{"compound": "ordered Cd0.125Zn0.875S", "space_group": "P3m1", "system": "+3.6% shear strain between [0001] and [1-100]", "method": "r2SCAN", "remark": "without LO-TO splitting", "highest phonon wavenumber at q = 0 (without LO–TO splitting) [1/cm]": 348}
{"compound": "LaOBiSe2", "space_group": "P4/nmm", "system": "on the lattice of LaOBiS2", "method": "PBE+D3(BJ)", "remark": "doubtful", "static dielectric constant κ": 54.7}
{"compound": "ordered In0.25Ga0.375Al0.375N", "space_group": "Cm", "system": "+1% uniaxial strain along [001]", "method": "LDA", "calculated E_gap [eV]": 1.25}
{"compound": "ordered Ge0.7Si0.3", "space_group": "R3m", "method": "Tersoff (force field)", "volume per atom [Å³ per atom]": 21.8}